DFT results

According to LDA, Ge2MgO6Sn [No. 146] has a formation energy of -1.94 eV atom⁻¹.
At the HSE level, ordered Rb0.5K2.5As(11-20) surface [No. 156] (thickness t = 14.4 Å) (remark: doubtful: it includes the strain energy of another functional's geometry) shows a specific surface energy of 0.24 J m⁻².
At the MS0 level, silicon on the carbon site (Si_C) in CHf2Mg [No. 160] (site fraction 1/7) shows an electronic density of states near the Fermi level (within about 0.4 eV) of 0.589 states/eV per atom.
At the GGA-PBEsol level, Co2Fe [No. 164] shows a net spin moment of 2.02 μB/atom.